| Compound | Space group | System | Method | Remark | Result | measured |
|---|---|---|---|---|---|---|
| ScGd3O6 | R-3 | - | DFT (r2SCAN) | - | density ρ 6.93 g/cm3; ΔE vs. competing phases -2 meV atom⁻¹; cohesion energy 7.08 eV/atom | - |
| CrSr3O5 | I4cm | - | r2SCAN+U | the magnetic order is undecided | maximum magnetic moment on an individual atom 1.48 μ_B; magnetic polarization J 0.00 T; energy of the lowest non-ferromagnetic order relative to the ferromagnetic state 0.0 meV per magnetic atom | - |
| NaO2 | Pnnm | - | DFT (r2SCAN) | - | modulus of rigidity (G) 11 GPa; E 31 GPa | - |
| TlOCl | Pmmn | - | DFT (r2SCAN) | - | computed E_gap 1.12 eV | - |
| CsNiO2 | C2/m | - | r2SCAN+U | - | density ρ 4.23 g/cm3 | - |
| CrVI4 | Imma | - | r2SCAN+rVV10 | - | maximum magnetic moment on an individual atom 3.76 μ_B; magnetic polarization J 0.42 T; energy of the lowest non-ferromagnetic order relative to the ferromagnetic state 4 meV per magnetic atom | - |
| BeNiYbSi2 | I-4m2 | - | DFT (r2SCAN) | - | ΔEf -0.62 eV/atom | - |
| Lu3NaCO3 | Pm-3m | - | DFT (r2SCAN) | - | mean atomic volume 13.0 Å³ per atom | - |
| NiPr2O4 | I4/mmm | - | r2SCAN+U | 4f moments left out | total magnetic moment per atom 0.00 μB/atom | - |
| MnNiLi2O4 | P2 | element: Mn | PBEsol+U+V (U and V by linear response) | - | PBEsol+U+V max. site moment 2.88 μ_B | - |
| Au4MnCs | P-6m2 | - | DFT (r2SCAN) | - | ΔEf -0.17 eV/atom | - |
| Be2CoTiGe | I4/mmm | - | DFT (r2SCAN) | - | bulk modulus K 149 GPa | - |
| NbSCl | R3m | - | r2SCAN+rVV10 | - | density ρ 4.57 g/cm3; ΔE vs. competing phases 57 meV atom⁻¹; cohesion energy 5.18 eV/atom | - |
| URe2C2 | P-3m1 | - | DFT (r2SCAN) | - | mean atomic volume 12.6 Å³ per atom | - |
| Ag15Ni2O3 | P-3m1 | - | DFT (r2SCAN) | the magnetic order is undecided | maximum magnetic moment on an individual atom 1.26 μ_B; magnetic polarization J 0.00 T; modulus of the electron spin polarization P(EF) 0.0 %; energy of the lowest non-ferromagnetic order relative to the ferromagnetic state -1 meV per magnetic atom | - |
| CrAlSbO6 | P4_2nm | - | r2SCAN+U | - | density ρ 5.50 g/cm3; ΔE vs. competing phases 21 meV atom⁻¹ | - |
| BeCaPN3 | Cc | - | DFT (r2SCAN) | - | ΔEf -1.21 eV/atom | - |
| lithium thioantimonate | Pmn2_1 | - | r2SCANh | - | total magnetic moment per atom 0.00 μB/atom | - |
| Cs2MgTiSe4 | Fddd | - | DFT-PBE | - | mean atomic volume 37.8 Å³ per atom | - |
| magnesium selenide | P4_2/mnm | - | GW (G0W0@HSE06) | - | computed E_gap 4.78 eV | MgSe (zinc blende, F-43m): band gap 4.05 eV (300 K) |
| Ni3Lu4O9 | C2/m | - | DFT (r2SCAN) | - | density ρ 9.30 g/cm3; ΔE vs. competing phases 120 meV atom⁻¹; cohesion energy 6.28 eV/atom | - |
| stibnite antimony sulfide | - | - | r2SCAN+rVV10 | - | density ρ 4.56 g/cm3; ΔE vs. competing phases -68 meV atom⁻¹; cohesion energy 3.28 eV/atom | density 4.64 g/cm³ (black, 298 K), cohesive energy 3.12 eV per atom (heats of formation) |
| RbScSe2 | C2/c | - | r2SCAN+rVV10 | - | ΔEf -1.74 eV/atom | - |
| Y2CdO4 | Fd-3m | - | DFT (r2SCAN) | - | density ρ 5.44 g/cm3; ΔE vs. competing phases 82 meV atom⁻¹; cohesion energy 6.00 eV/atom | - |